(10-11)-oriented rhombohedral LuYO3 surface (space group R-3), film thickness 9.3 Å
functional: HSEsol
computed E_gap: 4.20 eV

tetragonal PdCs3H5 (space group P4/mbm), neutral copper interstitial, cell size N_atoms = 36
functional: DFT-r2SCAN
net spin magnetic moment per cell: 1 μB
maximum site-projected spin moment: 0.153 μB